First-principles data

With HISS, we obtain for a native silicon interstitial (Siᵢ) in 3C-SiC (total spin moment of 0 μB in the +4 charge state and 1 μB in the +3 charge state) (remark: such barriers missed their lab check, and real ones can be far lower) an electron capture barrier from Marcus theory (initial charge state +4) of 0.81 eV.
With HISS, we obtain for a magnesium–vacancy defect pair (Mg_{Ga}–V_{Ga}) in β-Ga₂O₃ (C2/m) (occupying the Ga(4 O, mean 1.84 Å) and Ga(6 O, mean 2.00 Å) sites, net magnetization 1 μB in charge state +1 and 2 μB in charge state 0, metastable configuration in charge states +1 and 0) (remark: the same atoms are lower as another defect; may be a broken-symmetry spin state; one charge is never the lowest (negative U); the pair isn't bound at some charges; the carrier's state changes on the way, so the curve is extrapolated; such barriers missed their lab check, and real ones can be far lower) an electron capture barrier from Marcus theory (initial charge state +1) of 0.93 eV.